cubic CsKTa$_2$O$_6$ (Fm$\bar{3}$m) by PBE0 -> calculated band gap 4.09 eV
orthorhombic La$_2$Ag$_4$ZnIn$_3$ (Amm2), strained +6.75% in shear between [100] and [010] by HSE12 -> calculated band gap 0.00 eV
tetragonal AlBN$_2$ (P$\bar{4}$m2) by hybrid DFT (HSE06) -> calculated band gap 4.00 eV
trigonal LiScSTe (P3m1) by hybrid DFT (HSE06) -> calculated band gap 1.79 eV
hexagonal SnZnSe$_2$ (P6$_3$mc) by hybrid DFT (HSE06) -> calculated band gap 1.09 eV
rhombohedral InGa$_4$P$_5$ (R3m) by hybrid DFT (HSE06) -> calculated band gap 2.01 eV
Sc2Co3Ga (R-3m), +1% uniaxial strain along [1-100], other dimensions held by DFT (r2SCAN) -> calculated band gap 0.00 eV
K2Cd2OSe2 (C2/m), -1.5% biaxial strain in the (010) plane by GW (G0W0@r2SCAN) -> calculated band gap 2.67 eV
tetragonal Sr$_4$CaO$_5$ (I4/m) by DFT (LDA) -> calculated band gap 3.23 eV
rhombohedral InAl$_3$PSb$_3$ (R3m), uniaxial [11$\bar{2}$0] strain of -3%, laterally clamped by hybrid DFT (HSE06) -> calculated band gap 0.98 eV
trigonal Cs$_3$F$_2$Br (P$\bar{3}$m1), biaxial ε$_∥$ = -3%, (10$\bar{1}$0) plane by HSE12+SOC -> calculated band gap 5.79 eV
cubic La$_3$InS (Pm$\bar{3}$m) by hybrid DFT (HSE06) -> calculated band gap 0.00 eV
trigonal MoSeTe (P$\bar{3}$m1) by HISS -> calculated band gap 0.00 eV
tetragonal GeSi$_5$ (I$\bar{4}$m2), under 2 GPa by SCAN0 -> calculated band gap 1.84 eV
tetragonal PtRuCuAl (P4$_2$/mmc), fixed PtAgCuAl cell by HISS -> calculated band gap 0.00 eV
monoclinic In$_2$Ga$_4$AlAsSb$_6$ (Cm) by hybrid DFT (HSE06) -> calculated band gap 0.65 eV
tetragonal VIr (I4$_1$/amd), fixed TaIr cell by HISS -> calculated band gap 0.00 eV
rhombohedral In$_3$Al$_2$P$_2$Sb$_3$ (R3m), biaxial ε$_∥$ = +1.5%, (0001) plane by DFT (PBEsol) -> calculated band gap 0.00 eV
tetragonal MgCdHg$_2$S$_4$ (I$\bar{4}$2m), fixed MgCdHg$_2$Se$_4$ cell by PBE0 -> calculated band gap 1.97 eV
orthorhombic MgPb$_4$S$_5$ (Immm) by hybrid DFT (HSE06) -> calculated band gap 0.93 eV
monoclinic In$_4$Al$_3$P$_6$Sb (Cm), strained +3% in shear between [001] and [010] by hybrid DFT (HSE06) -> calculated band gap 1.77 eV
Ag2CdSiTe4 (I-42m), on the lattice of Ag2ZnSiTe4 by DFT (r2SCAN) -> calculated band gap 0.81 eV
monoclinic BaHBr$_2$ (P2/m) by r2SCAN+D4 -> calculated band gap 5.21 eV
tetragonal Zr$_3$PdZn$_2$ (P4/mmm) by r2SCAN+D3(BJ)-ATM -> calculated band gap 0.00 eV